Task: estimate the r2SCAN+rVV10 result for the (001) surface of La6SbP2Se3 in C2/m (ending in half a plane of Sb over La).
Answer: work function 3.56 eV

Q: What does DFT-r2SCAN give for the dilute limit of Ca doping in Cu2Y in Imma (remark: it replaces Y; with a chemical potential of -0.45 eV for the replaced atom)?
A: The heat of solution from its element is 0.10 eV.

Q: What does r2SCAN+rVV10 with HSE06 band edges give for SbPS4 in P-1?
A: The p type limit above valence band is 0.47 eV and the n type limit below conduction band is 0.58 eV.

Task: estimate the DFT-r2SCAN result for Ir2CaP2 (10-11) in P3221 (a half-occupied layer of Ir termination above P).
Answer: tensile surface stress averaged over directions 0.9 N/m

Q: What does DFT-r2SCAN give for C15 Al2Ca (111) in Fd-3m (a half-occupied layer of Al termination above Ca)?
A: The tensile surface stress averaged over directions is 1.2 N/m.

Q: What does DFT-HSE06 give for C on O's site next to interstitial Cu in α-Al2O3 in R-3c (remark: a level of C_O–Cu_i may be missing)?
A: The net spin moment (charge 0) is 1 μB and the net spin moment (charge -1) is 0 μB.

Q: What does DFT-HSE06 give for RhPdAgO4 (001) in Imma (Ag termination above 2 O, from the bulk band edges)?
A: The ionization energy is 5.93 eV.

Task: estimate the DFT-r2SCAN result for the (10-12) surface of YZnGa in P63/mmc (ending in ZnGa over 2 Y).
Answer: outer atoms move out from slab middle (Zn) -0.38 Å and outer atoms move out from slab middle (Ga) -0.31 Å

Task: estimate the DFT-r2SCAN result for the (110) facet of yttrium gallium garnet (Ga5Y3O12) (a half-occupied layer of Ga termination above O).
Answer: surface energy 2.00 J/m²

Task: estimate the r2SCAN with HSE06 band edges result for N on O's site in Sc2In4O9 in P-3c1 (site 12g at 0.04 0.36 0.92) (remark: further charges may be stable).
Answer: unpaired electrons (charge +3) 0.00, unpaired electrons (charge 0) 1 and unpaired electrons (charge -1) 0.00

Task: estimate the DFT-r2SCAN result for the Cu–Sr antisite pair in orthorhombic CuSrO2 (charge: 0) (remark: ends as another defect, in which an exchanged atom lies far from the site that it was given).
Answer: energy to exchange two nearby atoms 3.08 eV

Task: estimate the r2SCAN+U result for MoLa2CaO6 (010) in P21/c (O termination above O and LaO).
Answer: moment within spheres of topmost atoms (Mo) 0.99 μB

Task: estimate the r2SCAN+rVV10 with HSE06 band edges result for the Va_H defect in AgVO3·H2O in Pnma (remark: further charges may be stable).
Answer: zero phonon line (electron capture at charge 0) 2.03 eV, relaxation energy (electron capture at charge 0) 0.49 eV, mean phonon energy (electron capture at charge 0) 108 meV, classical barrier to nonradiative capture (electron capture at charge 0) 1.20 eV, emission peak if radiative (electron capture at charge 0) 1.54 eV and emission width at 300 K (electron capture at charge 0) 0.55 eV

Task: estimate the r2SCAN+rVV10 result for Y2(CO3)2(C2O4)·2H2O (010) in Cmcm (a half-occupied layer of O termination above C).
Answer: outer atoms move out from slab middle (O) -0.41 Å

Q: What does DFT-r2SCAN give for the (001) surface of Ca2Ni3 in Cmce (ending in half a plane of Ni over Ca)?
A: The surface energy is 1.35 J/m².

Task: estimate the r2SCAN+rVV10 with HSE06 band edges result for the Cu_In defect in InCuGeSe4 in I-4 (remark: further charges may be stable).
Answer: unpaired electrons (charge 0) 2, unpaired electrons (charge -1) 1 and unpaired electrons (charge -2) 0.00

Task: estimate the r2SCAN+rVV10 with HSE06 band edges result for the Fe_Ge defect in BaGeSiS4 in P21/m (growth conditions most conducive to defect formation).
Answer: formation energy with Fermi level in mid gap 0.81 eV

Q: What does r2SCAN with HSE06 band edges give for Pt vacancy in pyrite-type PtP2 in Pa-3 (in the growth that favours it most) (remark: further charges may be stable)?
A: The formation energy with Fermi level in mid gap is 4.47 eV.

Q: What does DFT-r2SCAN give for MoSi2-type CuZr2 (101) (a half-occupied layer of Cu termination above Zr)?
A: The outer atoms move out from slab middle (Cu) is -0.20 Å.

Task: estimate the DFT-HSE06 result for the (10-10) surface of rhombohedral CsGeCl3 in R3m (ending in Cl over CsGe, from the bulk band edges).
Answer: ionization energy 5.36 eV

Task: estimate the r2SCAN with HSE06 band edges result for the Cl_F defect in matlockite-type SrClF in P4/nmm (remark: further charges may be stable).
Answer: zero phonon line (electron capture at charge +1) 5.98 eV, relaxation energy (electron capture at charge +1) 1.55 eV, mean phonon energy (electron capture at charge +1) 31 meV, lower bound on the Huang Rhys factor (electron capture at charge +1) 49.5, classical barrier to nonradiative capture (electron capture at charge +1) 3.17 eV and emission peak if radiative (electron capture at charge +1) 4.43 eV

Task: estimate the r2SCAN+U result for a randomly mixed alloy of Ba5V1.25Co3.75O14 in C2/m (remark: The cell didn't keep the structure that is given, since the atoms of one kind of site moved 0.35 Å together, so its values are those of a distorted form).
Answer: mean sizes of spin moments in atomic spheres (Co) 1.30 μB, mean sizes of spin moments in atomic spheres (V) 0.17 μB and mean sizes of spin moments in atomic spheres (O) 0.09 μB

Q: What does r2SCAN with HSE06 band edges give for the F_S defect in Ga2CaS4 in Fddd (Wyck. 32h, x/a = 0.0, y/b = 0.34, z/c = 0.5, allowed chemical potentials that minimize the defect's E_f)?
A: The formation energy with Fermi level in mid gap is 1.63 eV.

Task: estimate the DFT-r2SCAN result for Au3CuSc2 (110) in P4mm (Au3CuSc2 termination above Au3CuSc2).
Answer: tensile surface stress averaged over directions 1.8 N/m

Task: estimate the DFT-HSE06 result for V3AlO9 (10-1) in C2/c (O termination above O, from the bulk band edges).
Answer: electron affinity 6.19 eV

Q: What does r2SCAN with HSE06 band edges give for the Vac_Br defect in LiSr2CN2Br3 in Fd-3m?
A: The zero phonon line (hole capture at charge 0) is 4.01 eV, the relaxation energy (hole capture at charge 0) is 0.97 eV, the mean phonon energy (hole capture at charge 0) is 31 meV, the lower bound on the Huang Rhys factor (hole capture at charge 0) is 31.4, the classical barrier to nonradiative capture (hole capture at charge 0) is 2.38 eV and the emission peak if radiative (hole capture at charge 0) is 3.04 eV.

Task: estimate the DFT-r2SCAN result for the (103) surface of Mg3ZnIn2 in P4/mmm (ending in Mg over In).
Answer: surface energy 0.57 J/m²

Task: estimate the DD-RSH-CAM result for the Vac_O defect in LiNbO3-type TaLiO3 (remark: further charges may be stable).
Answer: transition level above valence band (+2/+1) 5.15 eV, transition level below conduction band (+2/+1) 1.53 eV, transition level above valence band (+1/0) 5.41 eV and transition level below conduction band (+1/0) 1.27 eV

Task: estimate the DFT-r2SCAN result for the (01-12) surface of Mn3C2 in R-3c (ending in Mn over C).
Answer: tensile surface stress averaged over directions 3.3 N/m

Task: estimate the DFT-r2SCAN result for the (001) surface of Mn2FeAl3 in P4/mmm (ending in Mn over Al and Mn).
Answer: work function 3.73 eV

Q: What does DD-RSH-CAM give for the Si_i defect in andalusite (Al2SiO5)?
A: The transition level above valence band (0/-1) is 6.90 eV, the transition level below conduction band (0/-1) is 2.50 eV, the transition level above valence band (-1/-2) is 7.58 eV, the transition level below conduction band (-1/-2) is 1.82 eV, the transition level above valence band (-2/-3) is 8.71 eV and the transition level below conduction band (-2/-3) is 0.68 eV.

Task: estimate the DFT-r2SCAN result for interstitial B (B_i) diffusion in Ru in P63/mmc (hcp).
Answer: migration barrier (along [0 0 1]) 1.75 eV and upper bound on the migration barrier (in all three dimensions) 1.87 eV